{"compound": "orthorhombic SrScF₅", "space_group": "Cmcm", "method": "r2SCAN+rVV10", "volume per atom [Å³ per atom]": 15.9}